First-principles data

PBEsol predicts that the (001) face of OS2Y2 (P2_1/c) (6.7 Å film) has a surface formation energy of 0.86 J m-2. PBEsol predicts that the (110) face of intermetallic WFe2Al (P4/mmm) (4.0 Å film) has a surface formation energy of 2.63 J m-2. HSE06 gives the (010) face of GeSnTe3 (Ima2) (12.6 Å film) (remark: doubtful: it includes the strain energy of another functional's geometry) a surface formation energy of 0.07 J m-2. PET-OMat-S (machine-learned potential) gives the (11-20) surface of SrAs (P-6m2) (12.0 Å film) a surface formation energy of 0.62 J m-2. HISS gives the (001) face of intermetallic Hf2CoNi6 (C2/m) (11.9 Å film) (remark: doubtful: it includes the strain energy of another functional's geometry) a surface formation energy of 2.52 J m-2. PBEsol gives the (10-11) surface of Pt2PdGe4 (R-3m) (10.2 Å film) a surface formation energy of 0.91 J m-2. SCAN+rVV10 gives the (001) surface of wolframite-type GaTaO4 (P2/c) (7.4 Å film) (remark: doubtful: it includes the strain energy of another functional's geometry) a surface formation energy of 1.83 J m-2. PET-OMAD-S (machine-learned potential) gives the (100) surface of V4N3 (I4/mmm) (10.1 Å film) a surface formation energy of 1.30 J m-2. r2SCAN predicts that the (100) face of ordered In0.6Al0.4As0.2Sb0.8 (C2) (5.0 Å film) has a surface formation energy of 0.76 J m-2. HSE06 gives the (001) face of ordered In0.6Ga0.4Te (I4/mmm) (15.0 Å film) (remark: doubtful: it includes the strain energy of another functional's geometry) a surface formation energy of 0.23 J m-2. r²SCAN+rVV10+SOC predicts that the (10-10) face of MAX-phase CGaTi2 (13.2 Å film) (remark: doubtful: it includes the strain energy of another functional's geometry) has a surface formation energy of 2.98 J m-2. PBEsol gives the (100) face of uranium iridium silicide (UIrSi3) (I4mm) (6.2 Å film) a surface formation energy of 1.67 J m-2. PBEsol gives the (11-20) face of ordered Rb0.5K2.5As (P3m1) (14.4 Å film) a surface formation energy of 0.25 J m-2. WC gives the (11-20) face of ordered PdIn0.5Ga0.5 (P6_3/mmc) (8.3 Å film) (remark: doubtful: it includes the strain energy of another functional's geometry) a surface formation energy of 1.30 J m-2. HSE06 predicts that the (10-11) face of μ-Nb6Ni7 (4.1 Å film) (remark: doubtful: it includes the strain energy of another functional's geometry) has a surface formation energy of 2.63 J m-2. PET-OMat-S (machine-learned potential) gives the (11-20) surface of SrCaAu2Sn2 (P-3m1) (7.2 Å film) a surface formation energy of 0.72 J m-2. LDA gives the (100) face of Pb3SeTe2 (Pmmn) (6.7 Å film) (remark: doubtful: it includes the strain energy of another functional's geometry) a surface formation energy of 0.69 J m-2. MACE-MPA-0 (machine-learned potential) gives the (101) face of intermetallic Sc4ZrCu5 (P4/mmm) (12.6 Å film) a surface formation energy of 1.49 J m-2. PET-OMat-S (machine-learned potential) predicts that the (101) surface of Mg5Ni (P4/mmm) (9.0 Å film) has a surface formation energy of 0.78 J m-2. BEEF-vdW gives the (11-20) face of barium molybdenum fluoride (BaMoF6) (R-3m) (7.5 Å film) (remark: doubtful: it includes the strain energy of another functional's geometry) a surface formation energy of 0.16 J m-2. r2SCAN gives the (010) face of O4SiSr2 (P2_1/m) (14.2 Å film) a surface formation energy of 0.72 J m-2. Stillinger-Weber (force field) gives the (11-20) face of Cd2S2TeZn (P3m1) (10.4 Å film) a surface formation energy of 0.68 J m-2. MACE-MPA-0 (machine-learned potential) predicts that the (100) face of gold indium silicide (Au4InSi) (P-1) (13.4 Å film) (remark: doubtful: the cells may differ in a second way, such as a distortion that only some of them made, so their differences needn't come from the stated change) has a surface formation energy of 0.48 J m-2. PBEsol predicts that the (001) surface of BiF2Cl (Cmcm) (3.6 Å film) has a surface formation energy of 0.29 J m-2. HSE06 gives the (010) face of ordered Zr0.5Ti0.5PtSi (Pmc2_1) (14.9 Å film) (remark: doubtful: it includes the strain energy of another functional's geometry) a surface formation energy of 2.54 J m-2. r2SCAN predicts that the (001) surface of YPo (Fm-3m) (12.5 Å film) has a surface formation energy of 0.07 J m-2. r²SCAN-L gives the (110) face of gold indium antimonide (AuInSb) (F-43m) (11.8 Å film) (remark: doubtful: it includes the strain energy of another functional's geometry) a surface formation energy of 0.32 J m-2. LDA predicts that the (110) surface of Ti8ZnSb2 (C2/m) (7.8 Å film) (remark: doubtful: it includes the strain energy of another functional's geometry) has a surface formation energy of 1.93 J m-2. PET-MAD-S 1.6 (machine-learned potential) predicts that the (110) face of intermetallic NbRh4Al5 (P4/mmm) (4.2 Å film) has a surface formation energy of 2.08 J m-2. AM05 predicts that the (0001) surface of Ti3Nb2Al2 (R-3m) (6.7 Å film) (remark: doubtful: it includes the strain energy of another functional's geometry) has a surface formation energy of 2.59 J m-2. PBEsol predicts that the (100) face of intermetallic MgRh2Ni (I-4m2) (5.6 Å film) has a surface formation energy of 2.08 J m-2. r2SCAN gives the (110) surface of TaW2Mo4 (I4mm) (11.1 Å film) a surface formation energy of 3.21 J m-2.